1. SnGe₇ (space group #146), In at the Ge position (site 1 of 3), on 1 of 28 sublattice sites: vdW-DF3-opt2 density of states within about 0.4 eV of the Fermi energy 0.258 states/eV per atom
2. LaPd₅P (space group #123), Ca at the La position, on 1 of 4 sublattice sites: r2SCAN+SOC energy of substitution 0.23 eV
3. MgSb₂P₂O₁₀ (space group #1), C at the P position (site 1 of 2), on 1 of 6 sublattice sites: r2SCAN+D3(BJ)-ATM net spin magnetic moment per cell 1 μB, largest local magnetic moment (spin contribution) 0.169 μB
4. Hf₆GaBi₂ (space group #189): DFT-LDA density of states within about 0.2 eV of the Fermi energy 0.352 states/eV per atom
5. Al₂Ge₂O₇ (space group #14), (0 1 0) surface, 9.6 Å thick layer: r²SCAN electron affinity (EA) 4.47 eV
6. ScHfAg (space group #62), (0 0 1) surface, 18.1 Å thick layer: rMS-RPBEl density of states within about 0.2 eV of the Fermi energy 1.469 states/eV per atom
7. LaNiSb₂ (space group #129), Al at the Ni position, 25% Al-doped: DFT-LDA density of states within about 0.4 eV of the Fermi energy 0.564 states/eV per atom
8. CsK₂CoO₂ (space group #139), Rb at the Cs position, on 1 of 5 sublattice sites: r2SCAN+rVV10 net spin magnetic moment per cell 10 μB, largest local magnetic moment (spin contribution) 1.753 μB
9. V₃W₃Mo₂ (space group #71), (0 1 0) surface, 10.9 Å thick layer: r2SCAN+SOC WF 4.79 eV
10. LiRaAgAs2 (space group I-4m2), Pb substituting for As, 1 in 10: r2SCAN+SOC (remark: doubtful: it includes the strain energy of another functional's geometry) energy of substitution 0.98 eV
11. ScRhCuSi₂ (space group #119), (1 0 0) surface, 7.7 Å thick layer: HISS (remark: doubtful: it includes the strain energy of another functional's geometry) surface formation energy 1.84 J/m²
12. HfMoGa₆ (space group #123): GGA-PBEsol density of states within about 0.4 eV of the Fermi energy 0.416 states/eV per atom
13. AgCu₂Al₂ (space group #127), (1 0 0) surface, 3.6 Å thick layer: DFT-LDA (remark: doubtful: it includes the strain energy of another functional's geometry) surface formation energy 1.54 J/m²
14. FePt₂Zn (space group #123): r²SCAN atomic volume 14.0 Å3/atom
15. Ga₂AlBN₄ (space group #111), neutral Ga-site vacancy, supercell size: 32 atoms: HSE avg. 1NN radial relaxation around the defect (+ outward, − inward) 0.119 Å, largest displacement of a host atom 0.144 Å
16. YScSe2 (space group Cm): MACE-MPA-0 (machine-learned potential) bulk elastic modulus 81 GPa